Simulation summary

With r²SCAN, we obtain for Ta₂VRu₃ in Pmma, no. 51 an average Bader charge of Ta of 1.16 e, an average Bader charge of V of 1.15 e and an average Bader charge of Ru of -1.15 e.